Calculated properties

Within DFT-r2SCAN, TlNb13O33 (thallium niobium oxide) (Pmmm, orthorhombic) is found to have a ρ_calc of 4.48 g/cm^3, a decomposition energy (negative if stable) of 29 meV/atom and a cohesive energy of 6.62 eV per atom. SrZr2CN2 (P-3m1, trigonal) was studied in DFT-r2SCAN, where its shear modulus equals 132 GPa and its modulus of elasticity equals 319 GPa. SbB3Se6 (P-1, triclinic) was studied in r2SCAN+rVV10, where its average volume per atom equals 27.1 Å³ per atom. InSiAsO6 (P312) was studied in DD-r2SCANH with spin-orbit coupling, where its smallest vertical gap relative to the band gap E_g, both from DD-r2SCANH equals 0.19 eV. titanium monoxide (1 1 0) (Pm-3m, cubic) was studied in DFT-r2SCAN, where its surface formation energy equals 1.56 J m-2. Within DFT-r2SCAN, Ca3SiO (Pm-3m, cubic) is found to have a ΔH_f of -1.64 eV per atom. CsLa(CO3)2 (C2/c, monoclinic) was studied in DFT-r2SCAN, where its ΔH_f equals -2.31 eV per atom. Tl32BiO3(PO4)(P2O7)7 (P3m1, trigonal) was studied in DFT-r2SCAN, where its magnetization M equals 0.00 μB/atom. Li2Mg22N7F25 (P4/mmm, tetragonal) was studied in DFT-r2SCAN, where its shear modulus equals 82 GPa and its modulus of elasticity equals 196 GPa. The (10-12) surface of Al2TaS6 (aluminum tantalum sulfide) (P-31m, trigonal) was studied in r2SCAN+D4, where its surface formation energy equals 0.21 J m-2. BaHfSeS2 (Pnma, orthorhombic) was studied in the study of doping limits (r2SCAN, against HSE06's band edges), where its n-type doping limit below the CBM equals -0.55 eV. Within r2SCAN+rVV10, the (1 0 0) surface of Nb2MoO8 (niobium molybdenum oxide) (Cmcm, orthorhombic) (remark: about 1.0 eV less on a face of like energy; a learned potential puts a cut that couldn't be used 0.06 J/m² lower; the crystal distorts in a learned potential) is found to have a semilocal IP of 8.02 eV and a semi-local DFT electron affinity (EA) of 6.50 eV. sodium tellurate (Pbam, orthorhombic) was studied in DFT-HSE06, where its computed energy band gap equals 3.57 eV. Sb7P (R3m, rhombohedral) was studied in r2SCAN+D4, where its ρ_calc equals 6.20 g/cm^3, its decomposition energy (negative if stable) equals 58 meV/atom and its density of states at the Fermi energy equals 0.11 per eV per atom. VO(AsO4) (P-1) was studied in r2SCAN+rVV10, where its ρ_calc equals 4.14 g/cm^3 and its cohesive energy equals 5.08 eV per atom. Within r2SCAN+rVV10, La7Ni4Sb3Te6 (P31m, trigonal) is found to have a magnetization M of 0.00 μB/atom.